First-principles data

Q: What does r2SCAN meta-GGA give for LaAuGa5 (P4/mmm)?
A: The electronic density of states N(E_F) with SO coupling is 0.38 per eV per atom.

Task: estimate the HSE06 hybrid DFT result for Hf7N8 (P-1).
Answer: calculated VBM–CBM gap 0.00 eV

Q: What does r2SCAN meta-GGA give for MoTeO6 (R-3)?
A: The average QTAIM charge of Mo is 2.98 e, the average QTAIM charge of Te is 3.59 e and the average QTAIM charge of O is -1.10 e.

Task: estimate the r2SCAN meta-GGA result for Ti3TaC4 (Cmmm) (remark: metallic, and in good metals electrons carry most of the heat).
Answer: Wiedemann–Franz estimate of κ_e at T = 300 K 53 W/(m·K), bulk-to-shear modulus ratio 1.31, longitudinal sound velocity 8.75 km/s, v_t 5.39 km/s, v_m 5.94 km/s, Debye temperature θ_D 811 K and minimal lattice thermal conductivity (k_min) 2.3 W/(m·K)